{"compound": "Be2MnO3 (beryllium manganese oxide)", "space_group": "Pna21, #33", "method": "r²SCAN+U", "calculated density [g/cm^3]": 3.90, "E_hull (compound itself excluded from the hull) [meV/atom]": 77}
{"compound": "AgZn5C3 (silver zinc carbide)", "space_group": "P3m1, #156", "method": "r²SCAN", "calculated density [g/cm^3]": 6.91, "E_hull (compound itself excluded from the hull) [meV/atom]": 775, "cohesive energy per atom [eV/atom]": 2.92, "N(E_F) [per eV per atom]": 0.18}
{"compound": "YCu2Si", "space_group": "Cmcm", "method": "r²SCAN", "calculated density [g/cm^3]": 6.03, "E_hull (compound itself excluded from the hull) [meV/atom]": 60, "cohesive energy per atom [eV/atom]": 4.64, "N(E_F) [per eV per atom]": 0.45}
{"compound": "LaMg3InAs4 (lanthanum magnesium indium arsenide)", "space_group": "P3m1, #156", "method": "r²SCAN+rVV10", "calculated density [g/cm^3]": 4.69, "E_hull (compound itself excluded from the hull) [meV/atom]": 21, "cohesive energy per atom [eV/atom]": 3.63, "N(E_F) [per eV per atom]": 0.07}
{"compound": "NiCoO3 (nickel cobalt oxide)", "space_group": "Fddd, #70", "method": "r²SCAN+U", "calculated density [g/cm^3]": 5.49, "E_hull (compound itself excluded from the hull) [meV/atom]": 113}
{"compound": "Ca2MnAl3 intermetallic", "space_group": "C2, #5", "method": "r²SCAN", "calculated density [g/cm^3]": 2.81, "E_hull (compound itself excluded from the hull) [meV/atom]": 56, "cohesive energy per atom [eV/atom]": 3.29, "N(E_F) [per eV per atom]": 0.51}
{"compound": "Li2Al2CrO5 (lithium aluminum chromium oxide)", "space_group": "C2/m, #12", "method": "r²SCAN+U", "calculated density [g/cm^3]": 3.72}
{"compound": "TiGe (titanium germanide)", "space_group": "Pnma, #62", "method": "GGA-PBEsol", "calculated density [g/cm^3]": 6.41, "E_hull (compound itself excluded from the hull) [meV/atom]": 31, "N(E_F) [per eV per atom]": 0.23, "experiment": "TiGe (orthorhombic, Pmm2): density 5.86 g/cm³"}
{"compound": "NiHf2GeTe5", "space_group": "R3m", "method": "r²SCAN+rVV10", "calculated density [g/cm^3]": 7.45, "E_hull (compound itself excluded from the hull) [meV/atom]": 30, "cohesive energy per atom [eV/atom]": 4.57, "N(E_F) [per eV per atom]": 0.09}
{"compound": "CaMg3Nb5 intermetallic", "space_group": "C2/m, #12", "method": "r²SCAN", "calculated density [g/cm^3]": 4.88, "E_hull (compound itself excluded from the hull) [meV/atom]": 75, "cohesive energy per atom [eV/atom]": 4.34, "N(E_F) [per eV per atom]": 0.97}
{"compound": "Sn", "space_group": "P6/mmm", "method": "r²SCAN+rVV10", "calculated density [g/cm^3]": 7.29, "cohesive energy per atom [eV/atom]": 3.39, "N(E_F) [per eV per atom]": 0.464, "experiment": "Sn (I41/amd): cohesive energy 3.12 eV per atom (heats of formation); Sn (β (white, body-centred tetragonal), I41/amd): density 7.29 g/cm³"}
{"compound": "WMnNdNaO6", "space_group": "P21, #4", "method": "r²SCAN", "calculated density [g/cm^3]": 6.82, "E_hull (compound itself excluded from the hull) [meV/atom]": -21}
{"compound": "Fe7Ge (iron germanide)", "space_group": "I4/mmm, #139", "method": "r²SCAN", "calculated density [g/cm^3]": 7.94, "E_hull (compound itself excluded from the hull) [meV/atom]": 67, "cohesive energy per atom [eV/atom]": 4.55, "N(E_F) [per eV per atom]": 0.50}
{"compound": "Cr6B (chromium boride)", "space_group": "Cmcm, #63", "method": "r²SCAN", "calculated density [g/cm^3]": 6.45, "E_hull (compound itself excluded from the hull) [meV/atom]": 125, "cohesive energy per atom [eV/atom]": 3.87, "N(E_F) [per eV per atom]": 0.22}
{"compound": "Zn3Ge3N4", "space_group": "I212121, #24", "method": "r²SCAN", "calculated density [g/cm^3]": 6.09, "E_hull (compound itself excluded from the hull) [meV/atom]": 71, "cohesive energy per atom [eV/atom]": 3.72}
{"compound": "HfFeSi3 (hafnium iron silicide)", "space_group": "Immm, #71", "method": "r²SCAN", "calculated density [g/cm^3]": 7.45, "E_hull (compound itself excluded from the hull) [meV/atom]": 59, "cohesive energy per atom [eV/atom]": 5.46, "N(E_F) [per eV per atom]": 0.25}
{"compound": "Al3MgGeN5", "space_group": "Pc, #7", "method": "r²SCAN", "calculated density [g/cm^3]": 3.77, "E_hull (compound itself excluded from the hull) [meV/atom]": 8, "cohesive energy per atom [eV/atom]": 5.30}
{"compound": "Fe7Co3ZnGeO16", "space_group": "P1, #1", "method": "r²SCAN+U", "calculated density [g/cm^3]": 5.39, "E_hull (compound itself excluded from the hull) [meV/atom]": 14}
{"compound": "MnFeHfN3 (manganese iron hafnium nitride)", "space_group": "Pmm2, #25", "method": "r²SCAN", "calculated density [g/cm^3]": 8.22, "E_hull (compound itself excluded from the hull) [meV/atom]": 77, "cohesive energy per atom [eV/atom]": 5.65, "N(E_F) [per eV per atom]": 0.23}
{"compound": "HfNbNi2 intermetallic", "space_group": "Pm, #6", "method": "r²SCAN", "calculated density [g/cm^3]": 11.02, "E_hull (compound itself excluded from the hull) [meV/atom]": 56, "cohesive energy per atom [eV/atom]": 5.84, "N(E_F) [per eV per atom]": 0.74}
{"compound": "Fe5BeB2 (iron beryllium boride)", "space_group": "I4/mcm, #140", "method": "r²SCAN", "calculated density [g/cm^3]": 6.94, "E_hull (compound itself excluded from the hull) [meV/atom]": -2, "cohesive energy per atom [eV/atom]": 5.17, "N(E_F) [per eV per atom]": 0.39}
{"compound": "pyrochlore Nb2Cd2O7", "method": "r²SCAN", "calculated density [g/cm^3]": 6.19, "E_hull (compound itself excluded from the hull) [meV/atom]": 12, "cohesive energy per atom [eV/atom]": 5.50, "experiment": "density 6.2 g/cm³ (cubic)"}
{"compound": "HfMo3O6", "space_group": "R-3", "method": "r²SCAN", "calculated density [g/cm^3]": 7.03, "E_hull (compound itself excluded from the hull) [meV/atom]": 110}
{"compound": "Nb3Mn3ZnSi2 (niobium manganese zinc silicide)", "space_group": "P-62m, #189", "method": "r²SCAN", "calculated density [g/cm^3]": 6.98, "E_hull (compound itself excluded from the hull) [meV/atom]": 45, "cohesive energy per atom [eV/atom]": 4.84, "N(E_F) [per eV per atom]": 0.37}
{"compound": "Zn4CdPd2Rh2Ni", "space_group": "P4/mmm, #123", "method": "r²SCAN", "calculated density [g/cm^3]": 10.25, "E_hull (compound itself excluded from the hull) [meV/atom]": 13, "cohesive energy per atom [eV/atom]": 3.52, "N(E_F) [per eV per atom]": 0.28}
{"compound": "Au2RuTe3 (gold ruthenium telluride)", "space_group": "C2/c, #15", "method": "r²SCAN+rVV10", "calculated density [g/cm^3]": 10.78, "E_hull (compound itself excluded from the hull) [meV/atom]": 67, "cohesive energy per atom [eV/atom]": 3.81, "N(E_F) [per eV per atom]": 0.20}
{"compound": "BaMn2As2 (barium manganese arsenide)", "space_group": "I4/mmm, #139", "method": "r²SCAN+rVV10", "calculated density [g/cm^3]": 5.75, "cohesive energy per atom [eV/atom]": 4.05}
{"compound": "ZnCuCa2GeAs", "space_group": "P-6m2, #187", "method": "r²SCAN", "calculated density [g/cm^3]": 4.76, "E_hull (compound itself excluded from the hull) [meV/atom]": 4, "cohesive energy per atom [eV/atom]": 3.49, "N(E_F) [per eV per atom]": 0.07}
{"compound": "Fe9Co4 intermetallic", "space_group": "I4/m, #87", "method": "r²SCAN", "calculated density [g/cm^3]": 8.19, "E_hull (compound itself excluded from the hull) [meV/atom]": 1, "cohesive energy per atom [eV/atom]": 4.84, "N(E_F) [per eV per atom]": 0.35}
{"compound": "ZnFeAuSe3 (zinc iron gold selenide)", "space_group": "Pca21, #29", "method": "r²SCAN+rVV10", "calculated density [g/cm^3]": 6.50, "E_hull (compound itself excluded from the hull) [meV/atom]": 107, "cohesive energy per atom [eV/atom]": 3.43}
{"compound": "Mn4CN", "space_group": "I-4m2, #119", "method": "r²SCAN+rVV10", "calculated density [g/cm^3]": 5.98, "E_hull (compound itself excluded from the hull) [meV/atom]": 48, "cohesive energy per atom [eV/atom]": 4.67, "N(E_F) [per eV per atom]": 0.48}
{"compound": "Ag3InHfO5", "space_group": "P31m", "method": "r²SCAN", "calculated density [g/cm^3]": 7.76, "E_hull (compound itself excluded from the hull) [meV/atom]": 19, "cohesive energy per atom [eV/atom]": 4.82}